DFT results

Formula; System; Theory; Remark; ¹⁷O quadrupolar coupling constant C_Q [MHz]; Quadrupolar asymmetry parameter ηQ
amorphous InGaZnO4; "O atom (bonded to 3 In and 1 Ga; to 2 In and 1 Ga without the defect; 2.97 Å from the defect) at interstitial H (charge -1; as H on metal; nearest metals Ga at 1.6 Å, In at 2.1 Å, In at 2.7 Å, Zn at 3.3 Å and In at 3.4 Å)"; r2SCAN meta-GGA; "such values missed their lab check; a learned potential made the glass; usually not the lowest form at this charge"; 3.39; 0.04